Computed values

formula & system & functional & remark & result \\
\hline
a-InGaZnO4 (cooling rate 270 K/ps) & In atom (bonded to 5 O at 2.05 to 2.20 Å), defect-free, quenched sample 7 & r²SCAN with semicore states & such values missed their lab check, which had only other elements; a learned potential made the glass; the sign means little, as η is near 1 & ¹¹⁵In quadrupole coupling C_Q (eQV_zz/h) 211 MHz \\
the aqueous equilibrium [Fe(H2O)6]³⁺ + H3SiO4⁻ ⇌ [Fe(H3SiO4)(H2O)5]²⁺ + H2O & ligand, in any protonation state: silicate & ωB97M-V/SMD//B3LYP-D4 with 12 explicit outer waters & this method missed its lab check; the method's mean absolute error on like measurements is 1.8 log units & log10 of the stability constant at 25 °C 9.0; standard-state reaction Gibbs free energy (25 °C) -51.4 kJ/mol \\
amorphous Al2O3 with 7.2 F per nm² & reaction Al(CO)* + CO(g) → Al(CO)2* at a top Al atom (originally bonded to 2 O and 2 F), 1.11 nm² cell & ωB97M-V//r²SCAN+rVV10 & not checked against measurements; a state may be metastable; one patch of a glass that a learned potential made; the surface is metastable, as it has a lower form & ligand uptake energy (negative = exothermic) 0.59 eV \\
gas-phase reaction InH3(NH3) → InH3 + NH3 & - & a collision-limit estimate on CCSD(T)//PBE0-D3(BJ) & not checked against measurements & log10 of an upper bound on the high-pressure rate constant in s⁻¹ at 200 °C 8.3; log10 of an upper bound on the high-pressure rate constant in s⁻¹ at 300 °C 9.7; log10 of an upper bound on the high-pressure rate constant in s⁻¹ at 400 °C 10.6 \\
the aqueous equilibrium [Zr(OH)4(H2O)2] + C2F3O2⁻ + H⁺ ⇌ [Zr(C2F3O2)(OH)3(H2O)2] + H2O & ligand, in any protonation state: trifluoroacetate & ωB97M-V/SMD//B3LYP-D4 with no outer waters and a literature proton hydration energy & not checked against measurements, and ωB97M-V/SMD's mean absolute error on binding constants is 8.1 log units & log10 equilibrium constant (25 °C) 5.7; standard-state reaction Gibbs free energy (25 °C) -32.7 kJ/mol \\
an isolated pair of neutral K and Hg atoms & lowest electronic state found, relative to the separate atoms & scalar-relativistic LDA & not checked against measurements & pair potential V(r) at r = 2.2 Å 2.379 eV; pair potential V(r) at r = 2.4 Å 1.145 eV; pair potential V(r) at r = 2.6 Å 0.460 eV; pair potential V(r) at r = 2.8 Å 0.088 eV; pair potential V(r) at r = 3 Å -0.103 eV; pair potential V(r) at r = 3.25 Å -0.203 eV \\
dissociation of RuOCl4 into RuCl4 and O in the gas phase & - & B2GP-PLYP-D3(BJ)//ωB97X-D3(BJ) & not checked against measurements; a ground state's spin is unsure & bond dissociation energy (BDE) at 0 K 3.85 eV \\
polar orthorhombic (Pca21) HfO2 with Y on 6.25% of the cation sites and compensating vacancies on 1.56% of the O sites & (111) film at -3% biaxial strain, one quasi-random Hf30Y2O63 cell & DFT-LDA & not checked against measurements & lattice constant a 5.123 angstrom; b 4.944 angstrom; c-axis length 4.994 angstrom \\